{"formula": "amorphous Hf0.7Al0.3O1.85 on GaAs", "xc": "r2SCAN", "remark": "a learned potential made the glass; this method failed its lab check", "insulator density [g/cm³]": 7.587, "insulator's optical permittivity": 3.760}
{"formula": "La0.7Sc0.3O1.29N0.14 on a GaN substrate", "xc": "r2SCAN", "remark": "a learned potential made the glass", "insulator density [g/cm³]": 5.449, "insulator's optical permittivity": 4.467}
{"formula": "B0.7Nb0.3O1.8 on a 4H-SiC substrate", "xc": "r2SCAN", "remark": "a learned potential made the glass", "insulator density [g/cm³]": 2.432, "insulator's optical permittivity": 2.631}
{"formula": "Lu0.9Hf0.1O1.55 on a GaN substrate", "xc": "r2SCAN", "remark": "a learned potential made the glass", "insulator density [g/cm³]": 9.346, "insulator's optical permittivity": 3.717}
{"formula": "MgN0.1O0.86 on a Si substrate", "xc": "r2SCAN", "remark": "a learned potential made the glass; this method failed its lab check", "insulator density [g/cm³]": 2.930, "insulator's optical permittivity": 3.139}
{"formula": "amorphous Zr0.6Si0.4O1.22N0.52 on 4H-SiC", "xc": "r2SCAN", "remark": "a learned potential made the glass", "insulator density [g/cm³]": 4.147, "insulator's optical permittivity": 4.102}
{"formula": "Ga0.8Hf0.2O1.6 on a 1L WSe2 substrate", "xc": "r2SCAN", "remark": "a learned potential made the glass; this method failed its lab check", "insulator density [g/cm³]": 5.862, "insulator's optical permittivity": 3.481}
{"formula": "Si0.2Hf0.8O2 on a GaN substrate", "xc": "r2SCAN", "remark": "a learned potential made the glass", "insulator density [g/cm³]": 7.285, "insulator's optical permittivity": 3.510}
{"formula": "B2O3 on a GaN substrate", "xc": "r2SCAN", "remark": "a learned potential made the glass", "insulator density [g/cm³]": 1.553, "insulator's optical permittivity": 1.930}
{"formula": "Hf0.5Si0.5O1.22N0.52 on a 4H-SiC substrate", "xc": "r2SCAN", "remark": "a learned potential made the glass", "insulator density [g/cm³]": 6.018, "insulator's optical permittivity": 3.731}
{"formula": "Y0.6Ga0.4O1.5 on a 1L MoTe2 substrate", "xc": "r2SCAN", "remark": "a learned potential made the glass; this method failed its lab check", "insulator density [g/cm³]": 5.062, "insulator's optical permittivity": 3.655}
{"formula": "Nd0.7Al0.3O1.5 on a GaN substrate", "xc": "r2SCAN", "remark": "a learned potential made the glass", "insulator density [g/cm³]": 5.798, "insulator's optical permittivity": 3.732}
{"formula": "GeMgO3 on a 4H-SiC substrate", "xc": "r2SCAN", "remark": "a learned potential made the glass", "insulator density [g/cm³]": 3.752, "insulator's optical permittivity": 2.856}
{"formula": "SiN0.8O0.8 on a Ge substrate", "xc": "r2SCAN", "remark": "a learned potential made the glass; this method failed its lab check", "insulator density [g/cm³]": 2.489, "insulator's optical permittivity": 2.884}
{"formula": "Zr0.7Al0.3O1.13N0.48 on a 4H-SiC substrate", "xc": "r2SCAN", "remark": "a learned potential made the glass", "insulator density [g/cm³]": 4.725, "insulator's optical permittivity": 4.906}
{"formula": "Y0.7Ta0.3O1.8 on a GaN substrate", "xc": "r2SCAN", "remark": "a learned potential made the glass", "insulator density [g/cm³]": 6.032, "insulator's optical permittivity": 3.874}
{"formula": "AlGaO3 on an InGaAs2 substrate", "xc": "r2SCAN", "remark": "a learned potential made the glass; this method failed its lab check", "insulator density [g/cm³]": 3.887, "insulator's optical permittivity": 2.937}
{"formula": "Mg0.6Hf0.4O1.4 on an InP substrate", "xc": "r2SCAN", "remark": "a learned potential made the glass; this method failed its lab check", "insulator density [g/cm³]": 6.130, "insulator's optical permittivity": 3.437}
{"formula": "amorphous Hf0.8Zr0.2O1.22N0.52 on Ge", "xc": "r2SCAN", "remark": "a learned potential made the glass; this method failed its lab check", "insulator density [g/cm³]": 8.613, "insulator's optical permittivity": 5.114}
{"formula": "Ba0.7Ti0.3O1.3 on a 4H-SiC substrate", "xc": "r2SCAN", "remark": "a learned potential made the glass", "insulator density [g/cm³]": 4.546, "insulator's optical permittivity": 3.305}
{"formula": "Tm0.9Mg0.1O1.45 on a 4H-SiC substrate", "xc": "r2SCAN", "remark": "a learned potential made the glass", "insulator density [g/cm³]": 8.542, "insulator's optical permittivity": 3.659}
{"formula": "B0.6La0.4O0.91N0.39 on a 1L WSe2 substrate", "xc": "r2SCAN", "remark": "a learned potential made the glass; this method failed its lab check", "insulator density [g/cm³]": 4.516, "insulator's optical permittivity": 3.806}
{"formula": "Al0.5Hf0.5O1.07N0.46 on a GaN substrate", "xc": "r2SCAN", "remark": "a learned potential made the glass", "insulator density [g/cm³]": 6.771, "insulator's optical permittivity": 4.158}
{"formula": "Hf0.6B0.4O1.8 on a 4H-SiC substrate", "xc": "r2SCAN", "remark": "a learned potential made the glass", "insulator density [g/cm³]": 6.432, "insulator's optical permittivity": 3.334}